First-principles data

Calculations on the reaction SiH2Cl2(g) → SiHCl2* + H* (dissociative adsorption) at the two atoms of the upper terrace's last dimer (bare Si and bare Si) on stepped Si(001)-(2×1) with rebonded SB steps, H-terminated except at the reaction site (slab model with a 4.73 nm² lateral cell) with r²SCAN+rVV10 yield a d(Si–Si) at the TS (bond formed) of 3.03 Å, a d(H–Si) at the TS (bond formed) of 1.72 Å, a d(Si–H) at the TS (bond cleaved) of 1.58 Å and a lower bound on ν_imag at the transition state of 94 cm-1.